First-principles data

- B1 Ga3 P3 Sb1 (Amm2), cell parameters taken from Al<sub>3</sub>BP<sub>3</sub>Sb: HSE06 hybrid DFT computed band gap 1.50 eV
- ZnSiO3 (Pm-3m): rigid-ion Morse (force field) B<sub>0</sub> 218 GPa [expt.: ZnSiO3 (high-pressure P21/c clinopyroxene): bulk modulus = 68 GPa (high-pressure phase, K0 referred to zero pressure)]